PBE gives Mg₈S₄Te₃Se (space group P3m1, #156) a conduction-band effective mass of 0.24 m_0.